DFT results

crystal, case, functional, remark, result
freestanding (111)-oriented film of R3-phase HfO2 (5 cation layers thick), "indexed on a 5.1 × 5.1 × 5.1 Å cell, 1×2 cell, with 1 × (O²⁻ added on the positive face and O²⁻ taken off on the negative face) per 88 Å² cell, faces named by its polarization as cut", r²SCAN+rVV10, "not checked against measurements; the film left that phase as it relaxed, and what it became depends on the search; the k-mesh can miss a band edge", ionisation energy (polarization's positive face) 6.95 eV; ionisation energy (polarization's negative face) 6.93 eV; electron affinity (polarization's positive face) 2.50 eV; electron affinity (polarization's negative face) 2.48 eV; calculated band gap (counting any surface states) 4.45 eV
free pair of neutral carbon and osmium atoms, "lowest electronic state found, positive if the Os end is positive", scalar-relativistic r²SCAN, -, dipole moment (0.5 Å apart) -2.85 D; dipole moment (0.6 Å apart) -2.52 D; dipole moment (0.7 Å apart) -1.42 D; dipole moment (0.8 Å apart) 0.46 D; dipole moment (0.9 Å apart) 1.46 D; dipole moment (1 Å apart) 1.91 D
RuH(PF2)(PF3)(ads) on Ru(0001), -, RPBE//rev-vdW-DF2, the same calculation in rev-vdW-DF2 missed its lab check, "formation energy (against Ru(s), HF(g), PH3(g) and H2(g)) -3.37 eV"
periodic (110) heterostructure of rutile-structured TiO2 and HfO2, "1 and 1 cation planes in turn, stress-free, space group Pm, the ideal rutile cell's axes a ≤ b, single domain at 0 K and fixed strain", DFT (LDA), "the same calculation in r2SCAN+rVV10 missed its lab check; the cell is polar, so this may be a frozen ferroelectric's response; undoped rutile TiO2 comes out much too soft", permittivity between fields of ±1 MV/cm (normal to the layers) 44.5; polarization induced by 1 MV/cm (normal to the layers) 3.85 μC/cm²; energy density stored at 1 MV/cm (normal to the layers) 1.91 J/cm³